Simulation summary

Compound  Symmetry  Functional  Heat of formation [eV/atom]
NaAu$_2$Al$_2$ intermetallic  I4/mmm, tetragonal  r2SCAN  -0.31